Compound, Space group, Case, Theory, Remark, Result
amorphous InGaZnO₄ cooled from the melt at 3 K/ps, -, "O atom (bonded to 1 In, 1 Ga and 1 Zn; 3.53 Å from the defect) at interstitial H (charge +1; as a hydroxyl; nearest metals Zn at 2.4 Å, Zn at 2.5 Å, In at 2.6 Å, Ga at 2.9 Å and In at 3.0 Å)", LAK on r2SCAN geometries, such values missed their lab check; a learned potential made the glass; includes a lasting rearrangement of the glass, ¹⁷O quadrupole coupling C_Q (eQV_zz/h) 4.30 MHz
AlAs (aluminum arsenide), No. 216, "boron replacing aluminum at the intrinsic stacking fault on the (111) plane, in the q = 0 charge state", r²SCAN, -, "net atomic charge of B from Bader analysis, site nearest the fault plane 0.28 e; nearest-neighbour distance of B at the site closest to the fault plane 2.175 Å; QTAIM charge of B at a site remote from the fault 0.27 e; d_NN(B) far from the fault 2.176 Å; relaxation volume at a bulk-like site far from the fault plane -20.8 Å^3"
Nb(110) with 4.9 Cl per nm² on its terrace, -, "etch step *NbCl4 + *Cl → NbCl5(g) (the Nb is an adatom, and takes Cl from the terrace), 1.23 nm² cell", r2SCAN+rVV10, not checked against measurements; its electronic state is in doubt, "energy of reaction forming the adsorbed product, lowest-energy structure found 0.70 eV; product desorption energy, starting from its lowest-energy adsorption mode found 5.96 eV"
atomic chlorine incorporated interstitially just below the (0001)-oriented Ru surface, -, "Cl in its lowest-energy position at 2.15–4.3 Å depth, 1.7 atoms nm⁻²", rev-vdW-DF2, "metastable, as a structure with a displaced host atom lies over 1 eV lower", maximum atomic displacement d_max in the host 0.89 Å; lattice distortion energy of the host 4.90 eV
the gas-phase ligand exchange Pt(MeCp)(CH3)3 + AlH3 → PtH(CH3)3 + AlH2(MeCp), -, -, ωB97M-V//ωB97X-D3(BJ), "not checked against measurements; a species has a lower, rearranged form", heat of reaction ΔH at 298 K 87.7 kJ/mol; Gibbs free energy of reaction at 100 °C and 1 bar 69.5 kJ/mol; Gibbs free energy of reaction at 200 °C and 1 bar 64.4 kJ/mol; Gibbs free energy of reaction at 300 °C and 1 bar 59.2 kJ/mol; Gibbs free energy of reaction at 400 °C and 1 bar 54.0 kJ/mol
the reaction HI* + O* → OH* + I* on Al/Ni-terminated NiAl(110), -, -, harmonic transition-state theory on RPBE//rev-vdW-DF2, "no saddle, as the path falls straight to the products", "200 °C forward rate constant per site at unit coverages, log10(k/s⁻¹) 10.7; 300 °C forward rate constant per site at unit coverages, log10(k/s⁻¹) 10.8; 400 °C forward rate constant per site at unit coverages, log10(k/s⁻¹) 10.9; 300 °C reverse rate constant per site at unit coverages, log10(k/s⁻¹) 3.5"
Mn located at the Σ5 (001) twist grain boundary of fcc Rh, -, "one solute per 0.72 nm² of GB, occupying the most loosely packed Rh site", r²SCAN, this method missed its lab check, E_seg relative to a substitutional site in bulk Rh (negative if bound) -0.17 eV
dimerized Si(100)-(2×1) slab with one Si–NH₂ and one Si–H bond per dimer (all Si–NH₂ on the same side of the row), -, "band of the wag of NH2 bonded to Si (mixed with the Si-N stretch of NH2 bonded to Si; 4 modes per cell) at the reacting site before the step N-H* + HfCl4 → N-HfCl3* + HCl, in-plane cell area of 1.2 nm²", GGA-PBEsol, -, ω_harm (intensity-weighted mean) 517 cm^-1
CuAu-ordered GaAlAs2, P-4m2, "Pt on Ga's site, an ordered alloy, with the pure elements as reservoirs", rev-vdW-DF2 with HSE06 band edges, not checked against measurements, defect formation enthalpy with the Fermi energy at midgap 2.01 eV; preferred defect charge q with the electron chemical potential at mid-gap 0.00 e
gaseous Ir(MeCp)2, -, name: bis(methylcyclopentadienyl)iridium, ωB97M-V//ωB97X-D3(BJ), -, GS spin multiplicity 2
the Si vacancy on Ca-terminated CrB-type CaSi(110), -, "ideal cut, lowest-energy termination", GGA-PBEsol, the same calculation in r2SCAN missed its lab check on pure metals' adatoms; its lowest form is Ca vacancy plus Ca on Si's site; may not be converged with the cell's size; uses lower magnetic states in which it wasn't relaxed; this ideal face wouldn't be stable in equilibrium, "energy barrier to migration parallel to [001] 0.90 eV; activation energy for diffusion along [001] (formation + migration), stoichiometric crystal at 300 °C 1.50 eV; energy of the saddle point for diffusion in the [001] direction with respect to the unreconstructed defect 0.69 eV"
surface-hydroxylated m-HfO₂(1̄11) (2.3 OH_t and 2.3 OH_br per nm²), -, "O atom (in ClMoO2; bonded to Mo, and to Hf of the surface; one of 2 alike) of the adsorbed product of the step O-H* + MoO2Cl2 → O-MoO2Cl* + HCl, adsorption density 0.76 nm⁻²", PBEsol ΔSCF on r2SCAN+rVV10 geometries, not checked against measurements; the product may have lower forms, O 1s BE shift (reference: O attached to Mo in MoO₂Cl₂ vapor) -2.42 eV
5-atom Ni cluster on clean W₂N(001) in the tetragonal β-Mo₂N structure type, -, "best structure from the search, no reaction with the substrate", RPBE, "the same calculation in r2SCAN+rVV10 missed its lab check; rests on an intact structure that is metastable against reacting with the surface; the surface is metastable, as it has a lower form", "energy per atom to break the cluster up completely into isolated adatoms on the surface 0.09 eV; energy to remove one atom from the cluster as an isolated adatom 0.57 eV; E_f/atom, referenced to the bulk metal 0.13 eV; energy released per atom on forming the adsorbed cluster from free gas-phase atoms (positive if exothermic) 4.00 eV; energy to split into supported clusters of 3 and 2 atoms 1.00 eV"
Ge dangling bond back-bonded to two Ge and one O near the GeO₂/Ge(001) interface, -, "0.9 Å into the Ge from interface 1, total charge 0, reaction: Ge-H + H2O → Ge-OH + H2", RPBE, one path at one site in one model; an end point may not be fully relaxed; the path dips below its start; the products have a lower arrangement; not checked against measurements, energy of reaction (final minus initial state) 0.24 eV
bare β-Si3N4(0001), -, "C atom (bonded to 3 H and N; one of 8 alike) of intact adsorbed Hf(NMe2)4, coverage 0.67 per nm²", HSE06 ΔSCF on r2SCAN+rVV10 geometries, "its lab check passed, but had no case like this; the surface is metastable, as it has a lower form; partly dissociated, with a bond stretched by over 18%", binding energy E_b of the carbon 1s level with respect to the vacuum level of the surface without adsorbates (calibrated to one measured line) 291.23 eV
wurtzite GaN with Be on 8.33% of the cation sites and O on 8.33% of the anion sites, -, "stress-free, one quasi-random Ga44Be4N44O4 cell, single domain", GGA-PBEsol, the same calculation in r2SCAN+rVV10 missed its lab check, "d33 2.6 pm/V; d31 -0.9 pm/V; d15 -1.7 pm/V; clamped-film piezoelectric coefficient d33,f along c 2.11 pm/V"